tantalum diboride (TaB2) (P6/mmm, hexagonal), diffusion of interstitial O, along the fastest axis, which lies in the (001) plane, O2 pressure of 1 bar, dilute-solution approximation, ignoring compound phases
functional: r2SCAN + harmonic transition-state theory
remark: not checked against measurements; the real crystal is probably full of vacancies, unlike this ideal one; a lower path may have been missed
log₁₀ of the permeability Φ (atoms m⁻¹ s⁻¹) at 100 °C: -15.7
log₁₀ of the permeability Φ (atoms m⁻¹ s⁻¹) at 400 °C: -1.0
log₁₀ of the permeability Φ (atoms m⁻¹ s⁻¹) at 800 °C: 5.9

B_i point defect near the interface of a-Al2O3 on a-InGa3Zn2O8, 1.4 Å into the amorphous InGa3Zn2O8 from interface 2, bonded to 4 O at charge +3, bonded to 1 Ga + 2 O at charge +1, Fermi level at the VBM of amorphous InGa3Zn2O8, against α-rhombohedral B
functional: HSE
remark: one site in one model; includes a wider rearrangement of the stack; the defect moves or rebonds away from this site; not checked against measurements
defect formation energy in charge state +1: -3.66 eV

zinc-blende Si0.5Ge0.5 (F-43m, cubic), Au_Si center, alloy with ordered site occupancies, energetically preferred defect structure taken separately for each charge
functional: DD-r2SCAN
remark: the spin is unsure; not checked against measurements
lowest principal elastic dipole moment at charge 0 (positive sign: defect expands the lattice): -3.9 eV
intermediate principal elastic dipole component, charge 0 (sign convention: positive = expansive): 1.8 eV
largest principal value of the elastic dipole tensor in charge state 0 (positive for lattice expansion): 10.4 eV

AlEt3 adsorbed on hydroxylated wurtzite ZnO(0001), with 5.6 bridging OH per nm², coverage 0.92 per nm², reacted: split into AlC4H10 (on O) and C2H5 (on Zn), 1 Al-C bond opened
functional: HSE06-D3//r2SCAN+rVV10
remark: not checked against measurements; the slab has an unscreened polarization field; counts from the monomer, though the vapour can be largely dimers; other products may be lower
reactive adsorption energy E_ads vs. gas-phase adsorbate (more negative = stronger binding): -3.67 eV

ceria (CeO2) (No. 225), copper at the cerium position
functional: DD-RSH-CAM
remark: this charge state isn't settled
shortest Cu–O separation, defect charge -2: 1.96 Å
Cu displacement from the ideal lattice site, charge state -2: 1.01 Å
shortest Cu–O separation, defect charge -3: 2.21 Å
Cu displacement from the ideal lattice site, charge state -3: 0.69 Å

elementary step Al(CH3CH(CH2)CH3)Cl* → CH3CH(CH2)CH3* + AlCl* over RuAl(110) (Al/Ru-terminated)
functional: rev-vdW-DF2
remark: this method missed its lab check
barrier height from the adsorbed reactant to the transition state: 0.27 eV

β-gallia (C2/m, monoclinic), Zn_Ga-In_Ga, charge 0, spin 1/2, on the Ga site with 4 O at a mean 1.84 Å and the Ga site with 6 O at a mean 2.00 Å, about Cs symmetry, nucleus: O with 2 Ga at 1.80 to 1.88 Å and 1 Zn at 1.88 Å, 2.98 Å from the atom with the most spin, mean of 2 alike
functional: r2SCAN on HSE06 geometries
remark: in a test radical the isotropic part was over 25% off the all-electron value
isotropic part of the ¹⁷O hyperfine tensor: -5.31 MHz
uniaxial hyperfine constant b of the oxygen-17 nucleus (A∥ = a + 2b): -6.71 MHz

amorphous In-Ga-Zn oxide (In:Ga:Zn = 1:3:6), Ga atom (bonded to 4 O; 3.90 Å from the defect) at an O vacancy holding one H (charge -1; as H on metal; the missing O was bonded to 1 In, 1 Ga and 2 Zn; nearest metals Zn at 1.6 Å, Zn at 1.8 Å, Ga at 2.2 Å, In at 2.3 Å and Zn at 2.6 Å)
functional: r²SCAN
remark: not checked against measurements; a learned potential made the glass; it may ionize in a larger cell; metals trap two of the electrons, and in HSE06 such forms are almost never as stable as charge +1; without the cell's charged background, about 0.2 eV higher per unit of positive charge; with the core hole its sign may differ
Ga 1s BE shift (initial state only) vs. mean Ga BE of the defect-free film: -0.23 eV
initial-state contribution to the Ga 1s binding energy shift, referenced to the same atom with no defect present: -0.28 eV

the reaction Ni(CH2CHCH2)Cp(g) + 8 NH3(g) → Ni(s) + 8 HCN(g) + 13 H2(g)
functional: RPBE//rev-vdW-DF2
remark: this method missed its lab check, putting depositions too far uphill
electronic reaction energy ΔEr: 14.97 eV
reaction free energy at 200 °C with each gas at 1 bar: 4.46 eV
reaction free energy at 300 °C with each gas at 1 bar: 2.88 eV
reaction free energy at 400 °C with each gas at 1 bar: 1.27 eV

aluminium nitride (AlN), P_Al center, N↑ − N↓ equivalent to 0 μB at q = +2 and 1 μB at q = +1
functional: DD-r2SCAN
remark: one charge is never the lowest (negative U)
(+2/+1) thermodynamic transition level above the valence band edge: 5.25 eV
(+2/+1) thermodynamic transition level below the conduction band edge: 1.40 eV

amorphous mixed oxide of indium, gallium and zinc in the atomic proportions 3:1:1, In atom (bonded to 6 O; 3.45 Å from the defect) at an O vacancy (charge +2; the missing O was bonded to 3 In and 1 Zn; nearest metals In at 2.2 Å, In at 2.4 Å, Zn at 2.7 Å, In at 2.7 Å and Zn at 2.9 Å)
functional: HSE06 on r2SCAN geometries
remark: such values missed their lab check, which had only other elements; a learned potential made the glass
¹¹⁵In nuclear quadrupole coupling constant (C_Q): -129 MHz

amorphous HfO2 with 6.7 F atoms/nm², surface Hf atom (bonded to 5 F and O, and to O of the adsorbate; 1.8 Å below the adsorbate-free surface's top heavy atom) beside intact adsorbed H2O2, adsorption density 0.84 nm⁻²
functional: r2SCAN ΔSCF on r2SCAN+rVV10 geometries
remark: its lab check passed, but had no case like this; one small patch, and a learned potential made the glass; the surface is metastable, as it has a lower form; a bond of the surface opens; less sure for a transition metal in a compound
EB(Hf 4f7/2) − EB(substrate Hf 4f7/2): 1.45 eV
ΔBE_initial(Hf 4f7/2) vs. substrate peak: 0.81 eV
final-state term of ΔEB(Hf 4f7/2) relative to the substrate peak: 0.64 eV

α-cristobalite SiO2(101) with 4.9 single silanols per nm², band of the Si-O stretch of OH bonded to Si (mixed with the motion of the slab's own bonds; bend of OH bonded to Si; the higher in wavenumber of 2 such; 2 modes per cell) at the reacting site after the step O-H* + SiMe3(NEt2) → O-SiMe2(NEt2)* + CH4, 1.6 nm² cell
functional: rev-vdW-DF2
remark: the product may have lower forms
average length of the bonds undergoing the stretching vibration: 1.632 Å

4H-carborundum, S_C-S_C, 4H polytype, charge +1, Cs symmetry, atom: the defect's S, with 4 Si as neighbours
functional: r²SCAN
Einstein frequency along the stiffest axis (all other atoms fixed): 417 cm^-1
single-atom vibrational frequency along the axis of intermediate stiffness with all other atoms frozen: 403 cm^-1
Einstein-oscillator wavenumber ν̃_E for one atom vibrating along its axis of smallest force constant in an otherwise rigid lattice: 381 cm^-1

otherwise H-terminated Si(111), band of the antisymmetric Si-H stretch of SiH3 bonded to Si (4 modes per cell) at the reacting site after the step Si2H6(g) → SiH3* + SiH3* (at two neighbouring top atoms (bare Si and bare Si)), slab model with a cell area of 1.2 nm²
functional: GGA-PBEsol
remark: not checked against measurements; the product may have lower forms; rough, from few k-points
IR intensity per cell summed over both in-plane directions: 430 km/mol

Ar impurity at the bcc-Mo Σ19(116)[1-10] STGB, solute on the Mo site 2.4 Å away from the interface plane, boundary area of 0.61 nm² per solute atom
functional: r²SCAN
remark: this method missed its lab check
energy change on moving the solute from a substitutional site in bulk Mo to the segregation site: -2.35 eV